Calculated properties

According to transition-state theory on ωB97M-V//r2SCAN+rVV10, the reaction O-H* + Hf(NEtMe)4 → O-Hf(NEtMe)3* + HNEtMe (Hf(NEtMe)4 = tetrakis(ethylmethylamido)hafnium) at a full inhibitor layer of ethanol (bound by EtOH + OH* → C2H5O* + H2O; 5.9 per nm²) on amorphous HfO2 with 6.7 OH per nm² (1.19 nm² cell, gas at 10 Pa) (remark: not checked against measurements; a lower path may exist; crowded by its periodic images; from a constrained structure, not a true saddle; one patch of a glass that a learned potential made; with estimated vibrations) has a log10 of the rate constant from the adsorbed state in s⁻¹ at 250 °C of -38.6.